First-principles data

Formula  Space group  Theory  Result
NaTe  P63/mmc, No. 194  LDA  density of states within about 0.4 eV of the Fermi level 0.401 states/eV per atom
ZnSr2Ba  I4/mmm, No. 139  BEEF-vdW  density of states within about 0.4 eV of the Fermi level 1.078 states/eV per atom; energy of mixing from Sr3Zn and Ba3Zn in the P4/mmm structure -10.11 meV/atom